DFT results

Calculations on EtSH adsorbed on bare β-Ga2O3(010) (coverage 0.73 per nm², intact) with r²SCAN+rVV10 (remark: the surface is metastable, as it has a lower form; at best metastable, as a reacted form is lower in r2SCAN+rVV10) yield a d_min(S_ads-Ga_surf) of 2.38 angstrom, a minimum H-bond length, adsorbate S-H···O (H···acceptor distance) of 1.78 angstrom, a maximum change in S–H bond length upon adsorption of 0.036 angstrom and a maximum change in S–C bond length upon adsorption of 0.012 angstrom.

Calculations on C2H5SH adsorbed on the clean GaAs(110) surface (coverage 0.74 per nm², intact) with r²SCAN+rVV10 yield a d_min(S_ads-Ga_surf) of 2.50 angstrom and a maximum change in S–H bond length upon adsorption of 0.027 angstrom.

With r²SCAN+rVV10, we obtain for H₂S on clean In₀.₅Ga₀.₅As(110) (coverage 0.69 per nm², intact) (remark: the alloy is an ordered stand-in) a d_min(S_ads-Ga_surf) of 2.54 angstrom and a maximum change in S–H bond length upon adsorption of 0.036 angstrom.

With r²SCAN+rVV10, we obtain for H2S adsorbed on GaN(0001), with three F for every four top Ga atoms (coverage 0.95 per nm², intact) (remark: the slab has an unscreened polarization field; a bond of the surface opens) a d_min(S_ads-Ga_surf) of 2.37 angstrom, a minimum H-bond length, adsorbate S-H···F (H···acceptor distance) of 1.74 angstrom and a maximum change in S–H bond length upon adsorption of 0.031 angstrom.